oxidation of the Si-Si bond in the silicon cluster model SiH(OH)$_2$-SiH$_3$ by aqueous H$_2$O$_2$/HF, 3 further explicit waters, etchant at 1 mol/L, its parts already together, multistep oxidation / ωB97M-V/SMD//B3LYP-D4 (remark: this method missed its lab check; the change with temperature is unreliable) / Gibbs free energy of activation ΔG‡ at 80 °C for the greatest climb from the reactants or any previously reached minimum 102.5 kJ mol⁻¹ / log₁₀(k$_{TST}$/s⁻¹) per bond (80 °C, [preassociated etchant] = 1 M) -2.3
breaking of the silicon-oxygen (Si-O) bond of Si(C$_6$H$_5$)(OH)$_2$-OSiH$_3$, a cluster model of a low-k film or a silane monolayer, by H$_3$PO$_4$ in water, 3 further explicit waters, etchant at 1 mol/L, associative path / ωB97M-V/SMD//B3LYP-D4 (remark: this method missed its lab check; the change with temperature is unreliable) / Gibbs free energy of activation ΔG‡ at 80 °C for the greatest climb from the reactants or any previously reached minimum 77.9 kJ mol⁻¹ / common logarithm of the transition-state theory (TST) rate per bond per second in 1 molar etchant at 80 °C 1.3 / Gibbs free energy of activation ΔG‡ at 160 °C for the greatest climb from the reactants or any previously reached minimum 95.2 kJ mol⁻¹ / common logarithm of the transition-state theory (TST) rate per bond per second in 1 molar etchant at 160 °C 1.5
the aqueous cleavage of the Si-O bond of Si(CH3)2-O in the ring Si(CH3)2O(SiH2O) (a cluster model of a low-k organosilicate) by acid hydrolysis with H3O⁺, 3 further explicit waters, etchant at 1 mol/L, associative path / ωB97M-V/SMD//B3LYP-D4 (remark: this method missed its lab check; the change with temperature is unreliable; probably too high, as the hydronium must stay beside the bond) / Gibbs free energy of activation ΔG‡ at 80 °C for the greatest climb from the reactants or any previously reached minimum 58.4 kJ mol⁻¹ / common logarithm of the transition-state theory (TST) rate per bond per second in 1 molar etchant at 80 °C 4.2 / Gibbs free energy of activation ΔG‡ at 160 °C for the greatest climb from the reactants or any previously reached minimum 73.6 kJ mol⁻¹ / common logarithm of the transition-state theory (TST) rate per bond per second in 1 molar etchant at 160 °C 4.1
the aqueous cleavage of the Si-N bond of SiF3-NHSi(NH2)3 (a cluster model of silicon nitride) by HF2⁻, 3 further explicit waters, etchant at 1 mol/L, associative path / ωB97M-V/SMD//B3LYP-D4 (remark: this method missed its lab check; the change with temperature is unreliable; another path, with a much lower barrier, may be taken instead; ωB97M-V's Si-N barriers are far below those from measured etch rates) / Gibbs free energy of activation ΔG‡ at 80 °C for the greatest climb from the reactants or any previously reached minimum 47.6 kJ mol⁻¹ / common logarithm of the transition-state theory (TST) rate per bond per second in 1 molar etchant at 80 °C 5.8
breaking of the Si–N bond of Si(NH$_2$)$_2$-NH by a water molecule with the aid of H$_3$PO$_4$ in aqueous medium (silicon nitride modeled as the ring cluster Si(NH$_2$)$_2$NH(SiH$_2$NH)$_3$), 3 further explicit waters, etchant at 1 mol/L, associative path / ωB97M-V/SMD//B3LYP-D4 (remark: this method missed its lab check; the change with temperature is unreliable; probably overstates the barrier, as another protonated group would leave first; another path, with a much lower barrier, may be taken instead; ωB97M-V's Si-N barriers are far below those from measured etch rates) / Gibbs free energy of activation ΔG‡ at 80 °C for the greatest climb from the reactants or any previously reached minimum 53.9 kJ mol⁻¹ / common logarithm of the transition-state theory (TST) rate per bond per second in 1 molar etchant at 80 °C 4.9 / Gibbs free energy of activation ΔG‡ at 160 °C for the greatest climb from the reactants or any previously reached minimum 55.3 kJ mol⁻¹ / common logarithm of the transition-state theory (TST) rate per bond per second in 1 molar etchant at 160 °C 6.3
the aqueous cleavage of the In-As bond of In(OH)2(H2O)-AsH2 (a cluster model of InAs) by acid hydrolysis with H3O⁺, 2 further explicit waters, etchant at 1 mol/L, hydrolysis / ωB97M-V/SMD//B3LYP-D4 (remark: this method missed its lab check; the change with temperature is unreliable; the metal has fewer neighbors than in many solids, so may react far more easily than its film; the metal may hold too few waters; ωB97M-V's barriers on metals are below measured ones) / Gibbs free energy of activation ΔG‡ at 80 °C for the greatest climb from the reactants or any previously reached minimum 105.6 kJ mol⁻¹ / common logarithm of the transition-state theory (TST) rate per bond per second in 1 molar etchant at 80 °C -2.8 / Gibbs free energy of activation ΔG‡ at 160 °C for the greatest climb from the reactants or any previously reached minimum 107.3 kJ mol⁻¹ / common logarithm of the transition-state theory (TST) rate per bond per second in 1 molar etchant at 160 °C 0.0
oxidative attack of the ClO⁻ ion in water on the Si–Si bond of SiH(OH)-Si at a (100)-type edge of the hydrogen-terminated Si10 cage model of silicon, 3 further explicit waters, etchant at 1 mol/L, multistep oxidation / ωB97M-V/SMD//B3LYP-D4 (remark: this method missed its lab check; the change with temperature is unreliable; only the oxidant's O transfer was searched, and its Cl transfer may be much faster) / Gibbs free energy of activation ΔG‡ at 80 °C for the greatest climb from the reactants or any previously reached minimum 49.2 kJ mol⁻¹ / common logarithm of the transition-state theory (TST) rate per bond per second in 1 molar etchant at 80 °C 5.6
Ge–Sn oxidation reaction between HO$_2$⁻ and the GeF$_3$–SnH$_3$ molecular cluster model of GeSn in aqueous solution, 3 further explicit waters, etchant at 1 mol/L, multistep oxidation / ωB97M-V/SMD//B3LYP-D4 (remark: this method missed its lab check; the change with temperature is unreliable; another path, with a much lower barrier, may be taken instead; a lower path may exist; probably too high, as this functional overestimates saddles with a long O-O bond) / Gibbs energy of activation at 80 °C taken as the largest increase from the reactants or any preceding minimum on or off the reaction path 82.2 kJ mol⁻¹ / common logarithm of the transition-state theory (TST) rate per bond per second in 1 molar etchant at 80 °C 0.7
the aqueous cleavage of the Ge-H bond of Ge(SiH3)3-H (a cluster model of SiGe) by acid hydrolysis with H3O⁺, 3 further explicit waters, etchant at 1 mol/L, direct path with no adduct / ωB97M-V/SMD//B3LYP-D4 (remark: this method missed its lab check; the change with temperature is unreliable; ωB97M-V's barriers for Ge and SiGe are far above those from measured etch rates) / Gibbs free energy of activation ΔG‡ at 80 °C for the greatest climb from the reactants or any previously reached minimum 160.2 kJ mol⁻¹ / common logarithm of the transition-state theory (TST) rate per bond per second in 1 molar etchant at 80 °C -10.8 / Gibbs free energy of activation ΔG‡ at 160 °C for the greatest climb from the reactants or any previously reached minimum 173.3 kJ mol⁻¹ / common logarithm of the transition-state theory (TST) rate per bond per second in 1 molar etchant at 160 °C -7.9
aqueous-phase scission of the scandium–oxygen bond in ScF$_2$(H$_2$O)-OSc(OH)$_2$(H$_2$O) (a molecular model for Sc$_2$O$_3$) by H$_3$PO$_4$, 3 further explicit waters, etchant at 1 mol/L, a path on which the metal first binds the new group / ωB97M-V/SMD//B3LYP-D4 (remark: this method missed its lab check; the change with temperature is unreliable; the metal has fewer neighbors than in many solids, so may react far more easily than its film; the metal may hold too few waters; ωB97M-V's barriers on metals are below measured ones; forms with a further bridge, which can be much lower, were left out) / Gibbs free energy of activation ΔG‡ at 80 °C for the greatest climb from the reactants or any previously reached minimum 48.0 kJ mol⁻¹ / common logarithm of the transition-state theory (TST) rate per bond per second in 1 molar etchant at 80 °C 5.8 / Gibbs free energy of activation ΔG‡ at 160 °C for the greatest climb from the reactants or any previously reached minimum 50.6 kJ mol⁻¹ / common logarithm of the transition-state theory (TST) rate per bond per second in 1 molar etchant at 160 °C 6.9
Si(GeH$_3$)$_3$-H + H$_2$SO$_5$ reaction (aqueous Si-H oxidation, cluster model of SiGe), 3 further explicit waters, etchant at 1 mol/L, its parts already together, one-step oxidation / ωB97M-V/SMD//B3LYP-D4 (remark: this method missed its lab check; the change with temperature is unreliable; B3LYP-D4 and ωB97M-V disagree, so the saddle may be misplaced; probably too high, as this functional overestimates saddles with a long O-O bond) / Gibbs free energy of activation ΔG‡ at 80 °C for the greatest climb from the reactants or any previously reached minimum 146.1 kJ mol⁻¹ / log₁₀(k$_{TST}$/s⁻¹) per bond (80 °C, [preassociated etchant] = 1 M) -8.7 / Gibbs free energy of activation ΔG‡ at 130 °C for the greatest climb from the reactants or any previously reached minimum 155.4 kJ mol⁻¹ / log₁₀(k$_{TST}$/s⁻¹) per bond (130 °C, [preassociated etchant] = 1 M) -7.2
H$_3$O⁺-assisted cleavage of the Si–N bond of Si(NH$_2$)(OH)$_2$-N(SiH$_3$)$_2$ (a Si3N4 model cluster) by H$_3$PO$_4$ in water, 3 further explicit waters, etchant at 1 mol/L, its parts already together, associative path / ωB97M-V/SMD//B3LYP-D4 (remark: this method missed its lab check; the change with temperature is unreliable; probably overstates the barrier, as another protonated group would leave first; ωB97M-V's Si-N barriers are far below those from measured etch rates) / Gibbs free energy of activation ΔG‡ at 80 °C for the greatest climb from the reactants or any previously reached minimum 50.1 kJ mol⁻¹ / log₁₀(k$_{TST}$/s⁻¹) per bond (80 °C, [preassociated etchant] = 1 M) 5.5 / Gibbs free energy of activation ΔG‡ at 160 °C for the greatest climb from the reactants or any previously reached minimum 53.9 kJ mol⁻¹ / log₁₀(k$_{TST}$/s⁻¹) per bond (160 °C, [preassociated etchant] = 1 M) 6.5
reaction of H$_3$O⁺(aq) with the InP model cluster InCl$_2$(H$_2$O)-PH$_2$ that hydrolyzes the In–P bond, 3 further explicit waters, etchant at 1 mol/L, hydrolysis / ωB97M-V/SMD//B3LYP-D4 (remark: this method missed its lab check; the change with temperature is unreliable; the metal has fewer neighbors than in many solids, so may react far more easily than its film; the metal may hold too few waters; ωB97M-V's barriers on metals are below measured ones) / Gibbs free energy of activation ΔG‡ at 80 °C for the greatest climb from the reactants or any previously reached minimum 78.0 kJ mol⁻¹ / common logarithm of the transition-state theory (TST) rate per bond per second in 1 molar etchant at 80 °C 1.3 / Gibbs free energy of activation ΔG‡ at 160 °C for the greatest climb from the reactants or any previously reached minimum 93.7 kJ mol⁻¹ / common logarithm of the transition-state theory (TST) rate per bond per second in 1 molar etchant at 160 °C 1.7
aqueous-phase scission of the gallium–nitrogen bond in Ga(OH)$_2$(H$_2$O)-NHGa(OH)$_2$(H$_2$O) (a molecular model for GaN) by H$_2$SO$_4$, 3 further explicit waters, etchant at 1 mol/L, its parts already together, a path on which the metal first binds the new group / ωB97M-V/SMD//B3LYP-D4 (remark: this method missed its lab check; the change with temperature is unreliable; the metal has fewer neighbors than in many solids, so may react far more easily than its film; the metal may hold too few waters; ωB97M-V's barriers on metals are below measured ones; forms with a further bridge, which can be much lower, were left out) / Gibbs free energy of activation ΔG‡ at 80 °C for the greatest climb from the reactants or any previously reached minimum 79.6 kJ mol⁻¹ / log₁₀(k$_{TST}$/s⁻¹) per bond (80 °C, [preassociated etchant] = 1 M) 1.1 / Gibbs free energy of activation ΔG‡ at 160 °C for the greatest climb from the reactants or any previously reached minimum 78.9 kJ mol⁻¹ / log₁₀(k$_{TST}$/s⁻¹) per bond (160 °C, [preassociated etchant] = 1 M) 3.4
aqueous cleavage of the Si-C bond of the corner unit Si(OH)-CH$_2$ of the Si$_4$(CH$_2$)$_6$ cage, H-terminated at its other corners (cluster model of SiC), by OH⁻, 3 further explicit waters, etchant at 1 mol/L, associative path / ωB97M-V/SMD//B3LYP-D4 (remark: this method missed its lab check; the change with temperature is unreliable) / Gibbs free energy of activation ΔG‡ at 80 °C for the greatest climb from the reactants or any previously reached minimum 136.0 kJ mol⁻¹ / common logarithm of the transition-state theory (TST) rate per bond per second in 1 molar etchant at 80 °C -7.2
scission of the Si-N bond of SiF$_3$-N(SiH$_3$)$_2$ (a Si3N4 model cluster) by HF$_2$⁻ in aqueous solution, 2 further explicit waters, etchant at 1 mol/L, associative path / ωB97M-V/SMD//B3LYP-D4 (remark: this method missed its lab check; the change with temperature is unreliable; ωB97M-V's Si-N barriers are far below those from measured etch rates) / Gibbs free energy of activation ΔG‡ at 80 °C for the greatest climb from the reactants or any previously reached minimum 39.4 kJ mol⁻¹ / common logarithm of the transition-state theory (TST) rate per bond per second in 1 molar etchant at 80 °C 7.0
the aqueous cleavage of the Si-Sb bond of SiH2(OH)-SbH2 (a cluster model of antimony-doped silicon) by OH⁻ with N(CH3)4⁺, 3 further explicit waters, etchant at 1 mol/L, its parts already together, direct path with no adduct / ωB97M-V/SMD//B3LYP-D4 (remark: this method missed its lab check; the change with temperature is unreliable) / Gibbs free energy of activation ΔG‡ at 80 °C for the greatest climb from the reactants or any previously reached minimum 57.9 kJ mol⁻¹ / log₁₀(k$_{TST}$/s⁻¹) per bond (80 °C, [preassociated etchant] = 1 M) 4.3
aqueous cleavage of the Si-O bond of Si(NH2)2(OH)-OSiH3 (a cluster model of silicon oxynitride) by HO2⁻ (keeping its O-O bond), 3 further explicit waters, etchant at 1 mol/L, associative path / ωB97M-V/SMD//B3LYP-D4 (remark: this method missed its lab check; the change with temperature is unreliable; probably overstates the barrier, as another protonated group would leave first) / Gibbs energy of activation at 80 °C taken as the largest increase from the reactants or any preceding minimum on or off the reaction path 60.2 kJ mol⁻¹ / common logarithm of the transition-state theory (TST) rate per bond per second in 1 molar etchant at 80 °C 4.0